First-principles data

crystal & space group & method & E_f [eV atom⁻¹] \\
\hline
elpasolite Cs2NaScBr6 & Fm-3m, #225 & r2SCAN+rVV10 & -2.04 \\